crystal & system & method & remark & common logarithm of the rate constant in s⁻¹ for the adsorbed reactant to cross the barrier at 800 °C & common logarithm of the rate constant in s⁻¹ for the adsorbed reactant to cross the barrier at 1000 °C \\
\hline
hydrogen-passivated silicon (110) surface outside the reaction site & reaction SiHCl3(g) → SiCl3* + H* (dissociative adsorption) at two bonded surface atoms (bare Si and bare Si), cell cross-section 1.25 nm² parallel to the surface & transition-state theory on r2SCAN+rVV10 & this method missed its lab check on barriers & 9.2 & 9.6 \\